CuNi2Zr [I4/mmm] was studied in DFT (PBEsol), where its elastic stiffness constant C13 equals 142.5 GPa, its elastic stiffness constant C33 equals 246.9 GPa, its elastic stiffness constant C44 equals 86.14 GPa, its VRH Poisson's ratio equals 0.329, its longitudinal sound speed in the polycrystalline material equals 5.554 km s⁻¹ and its polycrystalline transverse sound velocity equals 2.805 km s⁻¹. Within DFT (PBEsol), Cu2AgNi [I4/mmm] is found to have an elastic stiffness constant C13 of 150.8 GPa, an elastic stiffness constant C33 of 199.8 GPa, an elastic stiffness constant C44 of 83.33 GPa, a VRH Poisson's ratio of 0.356, a longitudinal sound speed in the polycrystalline material of 4.906 km s⁻¹ and a polycrystalline transverse sound velocity of 2.319 km s⁻¹.